Calculated properties

formula  space group  case  theory  ΔE_sub [eV]
ScNiGa4  P21/m, monoclinic  Cd incorporated on the Ga sublattice (2-fold site), site fraction 1/16  DFT-HSE06  0.66